Calculated properties

Mo2RhAl in Pmmm by HSE06 → mean density of states in a window of roughly ±0.2 eV centred on EF 0.440 states/eV per atom, Fermi-surface average of vF 5.515 10⁵ m/s
Y-Ru-Zn compound Y2Ru2Zn in #71 by PBEsol → mean density of states in a window of roughly ±0.2 eV centred on EF 0.848 states/eV per atom
Ca2N2F in #15, (001) plane strained biaxially by +2%, remaining dimensions unchanged by r2SCAN → mean density of states in a window of roughly ±0.2 eV centred on EF 0.273 states/eV per atom, strain energy per atom 5.534 meV per atom, ⟨σ∥⟩ (tension positive) 2.882 GPa
CdI2-type HfTe2, 0.5 GPa by rMS-RPBEl → mean density of states in a window of roughly ±0.2 eV centred on EF 0.259 states/eV per atom, Fermi-surface average of vF 4.308 10⁵ m/s